* cubic Laves phase Mg2Pr: GGA-PBE lattice constant a 8.733 Å [experiment: a = 8.689 Å (Cu2Mg type)]
* trigonal SnSi3 (P3m1): r2SCAN meta-GGA lattice constant a 4.025 Å, lattice constant c 6.687 Å, density 3.592 g/cm³, mean distance to the nearest neighbour 2.421 Å, shortest distance between two atoms other than H 2.362 Å